First-principles data

barium hafnium oxide (BaHf2O5) [C2/m], Ba vacancy (VBa), Wyck. 2a, frac. coords. 0 0 0; r²SCAN with HSE06 band edges; unpaired electrons (charge -1) 1; unpaired electrons (charge -2) 0.00
(-1 1 1) Cu2C3N3H5I2 surface [P-1], outermost layer H, subsurface N, from the bulk band edges; r²SCAN+rVV10; ionization potential 5.30 eV
ZrFe2Si2 [I4/mmm], (101) surface, ending in Si over Fe; DFT-r2SCAN; outer atoms move out from slab middle (Si) -0.06 Å
mercury lead phosphide (HgPbP14) [Pnma], C substitutional on P (CP), Wyck. 4c, x/a = 0.09, y/b = 0.25, z/c = 0.39; r²SCAN with HSE06 band edges (remark: further charges may be stable); emission width at 300 K (electron capture at charge 0) 0.29 eV
ordered Hf0.5Ti0.5O2 [P2/c], Hf self-interstitial (Hf_i); r²SCAN with HSE06 band edges; unpaired electrons (charge +4) 0.00; unpaired electrons (charge +3) 1; unpaired electrons (charge +2) 0.00; unpaired electrons (charge +1) 1; unpaired electrons (charge 0) 0.00
strontium samarium copper sulfide (SrSmCuS3) [Pnma], (1 0 0) surface plane, outermost layer S, subsurface Sm and S, from the bulk band edges; DFT-r2SCAN (remark: 4f levels left out); electron affinity 3.82 eV
Cd3SiO5 (cadmium oxyorthosilicate) [P4/nmm], Si vacancy (VSi); r²SCAN with HSE06 band edges (remark: further charges may be stable); transition level above valence band (+1/0) 1.69 eV; transition level below conduction band (+1/0) 0.82 eV; transition level above valence band (0/-2) 2.33 eV; transition level below conduction band (0/-2) 0.19 eV
yttrium gallium oxide (Y4Ga2O9) [P2_1/c], Cr substitutional on Ga (CrGa), crystallographic site 4e at (0.45, 0.17, 0.12), synthesis conditions most favoring the defect; r²SCAN with HSE06 band edges; formation energy with Fermi level in mid gap 0.54 eV
sulvanite Cu3NbTe4, H interstitial (H_i), at the chemical potential limit most favorable to the defect; r²SCAN+rVV10 with HSE06 band edges; formation energy with Fermi level at valence band top (charge +1) 1.22 eV; formation energy with Fermi level at valence band top (charge 0) 1.81 eV; formation energy with Fermi level at valence band top (charge -1) 2.70 eV
(1 1 0) cubic perovskite EuPdH3 surface, outermost layer half a layer of H, subsurface EuPdH; DFT-r2SCAN; outer atoms move out from slab middle (H) -0.28 Å
sodium rhodium zirconium oxide (NaRhZrO4) [Imma], Er substitutional on Na (ErNa), at the chemical potential limit most favorable to the defect; r²SCAN with HSE06 band edges (remark: further charges may be stable); formation energy with Fermi level at valence band top (charge +2) -1.18 eV; formation energy with Fermi level at valence band top (charge +1) 0.72 eV; formation energy with Fermi level at valence band top (charge 0) 1.77 eV
Al2CS [P-4m2], Er substitutional on Al (ErAl); r²SCAN with HSE06 band edges (remark: 4f levels left out); transition level above valence band (+2/+1) 0.10 eV; transition level below conduction band (+2/+1) 1.08 eV; transition level above valence band (+1/0) 0.71 eV; transition level below conduction band (+1/0) 0.47 eV
(1 0 0) C15 TmIr2 surface, outermost layer Tm, subsurface 2 Ir and, on the other side, outermost layer 2 Ir, subsurface Tm; DFT-r2SCAN; mean surface energy 2.29 J/m²; mean tensile surface stress averaged over directions 2.5 N/m
Pd3P2S8 (palladium thiophosphate) [P-3m1], S self-interstitial (S_i); r²SCAN+rVV10 with HSE06 band edges; zero phonon line (electron capture at charge +1) 1.90 eV; relaxation energy (electron capture at charge +1) 0.74 eV; mean phonon energy (electron capture at charge +1) 13 meV; lower bound on the Huang Rhys factor (electron capture at charge +1) 58.3; classical barrier to nonradiative capture (electron capture at charge +1) 0.46 eV; emission peak if radiative (electron capture at charge +1) 1.16 eV
lutetium bismuth oxide (LuBi3O6) [R-3], Co substitutional on Lu (CoLu), Wyck. 3a, frac. coords. 0 0 0; DFT-HSE06 (remark: further charges may be stable); transition level above valence band (+4/0) 0.35 eV; transition level below conduction band (+4/0) 3.11 eV; transition level above valence band (0/-1) 0.99 eV; transition level below conduction band (0/-1) 2.47 eV
Sc(NH3)Br3 [P-1], (010) surface, ending in Br over Br, from the bulk band edges; DFT-HSE06; ionization potential 7.90 eV
(0 1 1) intermetallic Ca2RhPtZn surface [Imm2], outermost layer half a layer of Zn, subsurface Pt and, on the other side, outermost layer half a layer of Zn, subsurface Rh; DFT-r2SCAN; mean surface energy 1.15 J/m²; mean tensile surface stress averaged over directions 0.6 N/m
molybdenum iron phosphide (MoFe2P12) [Pbcn], As substitutional on P (AsP), 8d site (0.09, 0.44, 0.36), growth conditions most favorable to the defect; r²SCAN with HSE06 band edges; formation energy with Fermi level at valence band top (charge 0) 0.33 eV
(0001) intermetallic Mg2Ni3Rh surface [R-3m], outermost layer 3 Ni, subsurface Mg and, on the other side, outermost layer Mg, subsurface Rh; DFT-r2SCAN; mean surface energy 1.77 J/m²; mean tensile surface stress averaged over directions 1.2 N/m
strontium cobalt iridium oxide (Sr3CoIrO6) [R-3c], (10-11) surface plane, outermost layer O, subsurface SrCo, from the bulk band edges; DFT-HSE06; electron affinity 2.46 eV
erbium magnesium selenide (Er2MgSe4) [Fd-3m], Mg vacancy (VMg), at the chemical potential limit most favorable to the defect; r²SCAN+rVV10 with HSE06 band edges; formation energy with Fermi level at valence band top (charge +2) 1.67 eV; formation energy with Fermi level at valence band top (charge -1) 2.77 eV; formation energy with Fermi level at valence band top (charge -2) 3.33 eV
Y3CuGeSe7 [P6_3], Y vacancy (VY); DFT-HSE06; transition level above valence band (-2/-3) 0.88 eV; transition level below conduction band (-2/-3) 1.18 eV
anti-K2NiF4-type Ca4Sb2O, Sb vacancy (VSb); r²SCAN+rVV10 with HSE06 band edges (remark: further charges may be stable); transition level above valence band (+2/+1) 0.59 eV; transition level below conduction band (+2/+1) 0.95 eV; transition level above valence band (+1/0) 1.53 eV; transition level below conduction band (+1/0) 0.01 eV
ZrSnSe2S2 [Pmn2_1]; r²SCAN+rVV10; calculated least direct gap with spin-orbit coupling 0.69 eV